Simulation summary

Within r2SCAN, an O atom (neighbours Ga at 1.83 Å (which has 4 O), Ga at 1.84 Å (4 O), In at 2.17 Å (5 O)) in melt-quenched amorphous InGaZnO$_{4}$ (quench rate 270 K/ps) (quenched, defect-free, sample ID 6) (remark: not checked against measurements; a learned potential made the glass) is found to have an initial-state O 1s core-level shift (CLS) from the mean O binding energy in the defect-free film of 0.26 eV.

Within r2SCAN, an O atom (bonded to 2 In and 1 Zn; 1.69 Å from the defect) at interstitial H (charge +1; as a hydroxyl; nearest metals Zn at 2.4 Å, In at 2.5 Å, Zn at 2.6 Å, In at 2.7 Å and Ga at 3.0 Å) in a-InGaZnO (In:Ga:Zn = 4:2:3) (remark: not checked against measurements; a learned potential made the glass; without the cell's charged background, about 0.2 eV higher per unit of positive charge; with the core hole its sign may differ) is found to have an initial-state O 1s core-level shift (CLS) from the mean O binding energy in the defect-free film of 0.27 eV and an O 1s binding energy shift in the initial-state approximation, relative to the same atom without the defect of 0.53 eV.